crystal; space group; case; measured; functional; remark; result
ordered Sn0.5Ge0.5Se1.25S0.75; -; sheet; -; LDA; doubtful; electron affinity 5.9 eV
ordered Sn0.5Ge0.5Se0.125Te0.875; #8; -2.25% isotropic strain within the (100) plane; -; r2SCAN; -; "energy relative to the unstrained cell 6.317 meV/atom; mean in-plane stress, positive in tension -1.466 GPa"
In3AgO2; #166; -; -; MACE-MPA-0 (machine-learned potential); -; "elastic constant C11 37.29 GPa; elastic constant C12 42.28 GPa; elastic constant C13 36.92 GPa; elastic constant C33 34.30 GPa; elastic constant C44 1.29 GPa"
VMnBa2O6; #25; -3% isotropic strain within the (001) plane; -; PBEsol; -; net magnetic moment 0.3 μB/atom
ordered LiTa0.5Nb0.5O3; #148; -1.5% axial strain in the [1-100] direction; -; PBE; -; volume 11 Å³/atom
TiAl; P-6m2; -1% biaxial strain in the (0001) plane; -; PBEsol; -; strain normal to the (0001) plane 0.564 %
RuSi2; #225; using the CoSi2 cell parameters; -; rSCAN; -; "density of states within about 0.2 eV of the Fermi level 0.558 states/eV per atom; mean Fermi velocity 6.809 10⁵ m/s"
PtNiAl3; P3m1; -; -; SCAN; -; computed band gap 0.0 eV
CSi3; #11; -; -; r2SCAN; -; density of states within about 0.4 eV of the Fermi level 0.151 states/eV per atom
WHfIn2O7; #8; -; -; PBE; -; computed band gap 0.0 eV
ZrAl2 (zirconium dialuminide); #227; -; -; PBEsol; without LO-TO splitting; highest zone-center phonon frequency 482 cm-1
ordered W0.5Mo0.5O2; #187; -; -; PBE+D3(BJ); -; mean electron effective mass 0.66 m_e
Cs2CrCl4 (cesium tetrachlorochromate(II)); #139; +2% isotropic strain within the (001) plane; -; PBE; -; computed band gap 0.0 eV
PbZnNCl; P3m1; -1.5% biaxial strain in the (0001) plane; -; HSE06@PBE; -; computed smallest direct gap 2.703 eV
ordered Sn0.25Ge0.75Te; #6; -; -; vdW-DF; -; computed smallest direct gap 0.471 eV
ordered Cd0.75Zn0.25Se; #156; -2.25% biaxial (0001) strain at constant perpendicular cell length; -; HSE06@PBE; -; computed smallest direct gap 1.554 eV
InAl2Ga3N6; #157; -; -; rev-vdW-DF2; -; computed band gap 1.9 eV
ordered PdIn1.5Al0.5; #65; -; -; PET-OMat-S (machine-learned potential); -; "shear modulus (Hill average) 16.98 GPa; Young's modulus (Hill average) 47.33 GPa; Poisson's ratio (Hill average) 0.394; longitudinal speed of sound in a polycrystal 3.581 km/s; transverse speed of sound in a polycrystal 1.498 km/s; elastic Debye temperature 181.8 K"
rock-salt strontium telluride; -; -; -; PBE; -; volume 38 Å³/atom
NiCoRu; #107; -; -; SevenNet-l3i5 (machine-learned potential); -; "elastic constant C44 157.8 GPa; Poisson's ratio (Hill average) 0.332; longitudinal speed of sound in a polycrystal 5.931 km/s; transverse speed of sound in a polycrystal 2.978 km/s; elastic Debye temperature 437.5 K"
ScMgSe2I; #10; -; -; PET-OMat-S+D3(BJ) (machine-learned potential); -; formation energy -1.2 eV/atom
6H-silicon carbide; #186; +1% isotropic strain within the (10-10) plane; unstrained SiC (6H, P63mc): electron mass = 0.69 m_e; GFN1-xTB (tight binding); -; mean electron effective mass 0.60 m_e
Sc2InN3; Immm; +2.4% biaxial strain in the (001) plane; -; PBEsol; -; "lowest optical phonon at the zone centre (negative if imaginary) 130.3 cm⁻¹; mean electronic relative permittivity 9.727; long-wavelength refractive index (mean over directions) 3.119"
TiS2; P-3m1; +2.25% uniaxial strain along [11-20]; -; WC; doubtful; density of states within about 0.2 eV of the Fermi level 0.180 states/eV per atom